We ran rVV10 on Mo2TiTe6 [C2/m] (on the lattice of Zr2TiTe6) and found that its lowest q = 0 optical phonon frequency ν_opt (minus sign if imaginary) is -51.70 cm^-1.
When ZnAlAsSe [R3m] is calculated with PET-OMat-S (machine-learned potential), the lowest q = 0 optical phonon frequency ν_opt (minus sign if imaginary) is 63.17 cm^-1, the direction-averaged lattice contribution to the thermal conductivity at 300 K is 15.22 W/mK, the phonon thermal conductivity κph in the plane normal to c at 300 K is 15.60 W/mK, the κL,c(300 K) is 14.46 W/mK and the directionally averaged lattice thermal conductivity at 300 K without isotope scattering is 15.87 W/mK.
When Ag2In2Se3S [Pm] (+1% uniaxial strain along [010]) is calculated with DFT-PBEsol, the lowest q = 0 optical phonon frequency ν_opt (minus sign if imaginary) is 19.81 cm^-1.
When YCuSi [P-62m] is calculated with PET-OMat-S (machine-learned potential), the lowest q = 0 optical phonon frequency ν_opt (minus sign if imaginary) is 102.8 cm^-1.
When InGaNBi [Pmn2_1] is calculated with PET-OMat-S (machine-learned potential), the lowest q = 0 optical phonon frequency ν_opt (minus sign if imaginary) is 37.35 cm^-1.
We ran DFT-r2SCAN on CsNaHgS2 [I-4m2] and found that its lowest q = 0 optical phonon frequency ν_opt (minus sign if imaginary) is 41.17 cm^-1.
We ran SevenNet-l3i5 (machine-learned potential) on Mo2Co3Cu [R-3m] and found that its lowest q = 0 optical phonon frequency ν_opt (minus sign if imaginary) is 26.76 cm^-1.
When CaYNi2 [P4/mmm] (on the lattice of CaYPt2) is calculated with DFT-PBEsol, the lowest q = 0 optical phonon frequency ν_opt (minus sign if imaginary) is 77.25 cm^-1.